| compound | symmetry | system | theory | remark | result |
|---|---|---|---|---|---|
| CoH(tmeda)Cl adsorbed on Co(0001) | - | tmeda: tetramethylethylenediamine | RPBE//rev-vdW-DF2 | the same calculation in rev-vdW-DF2 missed its lab check; some starts fell apart, so it may be short-lived | formation energy referenced to solid Co and gas-phase CH$_{4}$, NH$_{3}$, HCl and H$_{2}$ 6.39 eV |
| Sc substituting for Al at the Σ5 (210)[001] symmetric tilt grain boundary in L12 Al3Sc | - | one antisite atom per 1.12 nm² | DFT (r2SCAN) | not checked against measurements | minimum segregation energy over all sites, relative to a substitutional site in bulk Al$_{3}$Sc (negative if bound) -0.58 eV |
| Si$_{0.5}$Ge$_{0.5}$(100)-(2×1), with one H on each dimer atom | - | etch step (*Ge)(*GeH)(*Si)SiH + HF(g) + H2O(g) → (*Ge)(*GeH)(*Si)SiF + H2(g) + H2O(g) (HF replacing H, with H2O as the proton's relay), 1.22 nm² cell, Si site starting with bonds of 1.49 Å to H, 2.36 Å to another Si, and 2.40 and 2.45 Å to Ge | transition-state theory on ωB97M-V//r2SCAN+rVV10 | r2SCAN+rVV10 missed its lab check on barriers; one random arrangement of the alloy | log10 of the rate coefficient in s⁻¹ for crossing the activation barrier from the adsorbed state, 25 °C -8.8; log10 of the rate coefficient in s⁻¹ for crossing the activation barrier from the adsorbed state, 250 °C 0.1; log10 of the rate coefficient in s⁻¹ for crossing the activation barrier from the adsorbed state, 600 °C 4.7 |
| O-vacancy defect near the interface of an amorphous SiO$_{2}$ film on amorphous InGaZnO$_{4}$ (model #2) | - | mixed Ga/In/Zn coordination (1/1/1), 3.4 Å inside a-InGaZnO$_{4}$ from interface 2 | hybrid DFT (HSE06) | one site in one model; a metastable level; the glass itself may hold the carrier; this method missed its lab check; includes rebonding | vertical CTL (+1 → 0) referenced to the VBM of a-InGaZnO$_{4}$ 3.32 eV; reorganisation energy released in charge state 0 after vertical charge transition from +1 1.26 eV; vertical CTL (0 → +1) referenced to the VBM of a-InGaZnO$_{4}$ 0.27 eV; reorganisation energy released in charge state +1 after vertical charge transition from 0 1.79 eV; ΔQ (+1/0) 16.9 amu^½ Å |
| CaIn | I4/mmm | r2SCAN structure | LAK + Boltzmann transport with a constant mean free path | not checked against measurements | transverse orbital magnetoresistance ratio averaged over three axes for field times mean free path of 100 T nm 1.4 %; transverse orbital magnetoresistance ratio averaged over three axes for field times mean free path of 1000 T nm 30 %; ordinary (orbital) longitudinal magnetoresistance averaged over three axes at a field–mean-free-path product of 100 T nm 0.58 %; ordinary (orbital) longitudinal magnetoresistance averaged over three axes at a field–mean-free-path product of 1000 T nm 9.5 % |
| HfZrO$_{4}$ | Pc | oxygen divacancy, polar orthorhombic phase, Hf and Zr in alternate (001) planes, charge +1, spin 1/2, on the O site with 1 Hf and 2 Zr at a mean 2.11 Å and the O site with 2 Hf and 2 Zr at a mean 2.19 Å, about C1 symmetry, nucleus: O with 2 Zr at 2.06 to 2.13 Å and 1 Hf at 2.15 Å, 2.13 Å from the atom with the most spin | PBEsol on HSE06 geometries | - | isotropic ¹⁷O HFCC -5.40 MHz; A$_{dip}$(¹⁷O) (A∥ = A$_{iso}$ + 2A_dip) -2.45 MHz; C$_{Q}$(¹⁷O) 0.71 MHz; net unpaired spin inside the atomic Voronoi polyhedron 0.038 electrons |
| amorphous TiO2 with 4.1 OH per nm² | - | tetrakis(dimethylamido)molybdenum adsorbed, 1.46 nm² cell | r2SCAN+rVV10 | not checked against measurements; an electron probably moves on adsorption; one patch of a glass that a learned potential made | adsorption energy for molecular (undissociated) adsorption, negative if favorable -2.56 eV |
| an isolated pair of neutral Cl and Tl atoms | - | lowest electronic state found, head-on collision, by centre-of-mass energy | scalar-relativistic MP2 | not checked against measurements; lacks spin-orbit coupling, which matters here | turning-point distance for a collision energy of 1 eV 1.823 angstrom; turning-point distance for a collision energy of 3 eV 1.755 angstrom; turning-point distance for a collision energy of 10 eV 1.603 angstrom; turning-point distance for a collision energy of 30 eV 1.388 angstrom; turning-point distance for a collision energy of 100 eV 1.105 angstrom |
| Al substituting for Ru at the RuAl(110)/Ta-terminated WC-type TaN(0001) coincidence interface | - | one antisite in an interface area of 1.51 nm², surface-cell ratio 6:10, relative rotation 24.7°, mismatch accommodated in TaN (1.6%, -0.5%) | RPBE | the same calculation in r2SCAN missed its lab check; an idealized interface, with no sites tried inside the TaN; the conductor would break within itself first | negative of the Rice–Wang embrittling potency for an antisite atom on the RuAl fracture surface -1.15 eV |
| HfSiO4 | I41/amd | N on O's site, charge 0, spin 1/2, about Cs symmetry, nucleus: N with 1 Si at 1.71 Å and 2 Hf at 2.16 to 2.27 Å, part of the defect and with the most spin | r2SCAN on HSE06 geometries | in a test radical the isotropic part was over 25% off the all-electron value | ¹⁴N Fermi contact hyperfine constant 46.3 MHz; ¹⁴N anisotropic hyperfine constant b (A∥ = a + 2b) 38.4 MHz |
| gas-phase reaction W(NEtMe)5 → W(NEtMe)4 + NEtMe | - | - | a collision-limit estimate on ωB97M(2)//PBE0-D3(BJ) | not checked against measurements | maximum possible log10 k∞ at 200 °C, k∞ in s⁻¹ 0.1; maximum possible log10 k∞ at 300 °C, k∞ in s⁻¹ 3.7; maximum possible log10 k∞ at 400 °C, k∞ in s⁻¹ 6.1 |
| the reaction Ru(cyclo[C(CHCH3)CHCHCHCHCH])* → Ru* + cyclo[C(CHCH3)CHCHCHCHCH]* on Ru(0001) | - | - | optB88-vdW//rev-vdW-DF2 | this method puts whole depositions too far uphill | energy change of the surface reaction, each species adsorbed on its own -0.46 eV |